When Ni2HfSnO6 [R3] is calculated with RPBE, the E_form is -1.58 eV atom⁻¹.
When LuFe2Ga [Pnma] is calculated with PBE, the magnetic moment is 1.02 μB per atom.
We ran rVV10 on Bi2Se [P-3m1] and found that its mean density of states in a window of roughly ±0.4 eV centred on E_F is 0.546 states/eV per atom.
When GaAlP2 [Cm] (ε_biax = -0.8% in the (001) plane) is calculated with PBEsol, the cell parameter a is 12.69 Å, the b-axis length is 3.829 Å, the lattice parameter c is 6.712 Å, the density is 3.278 g cm⁻³, the mean nearest-neighbour distance is 2.350 Å and the shortest Ga–X distance (X in the first shell) is 2.346 Å.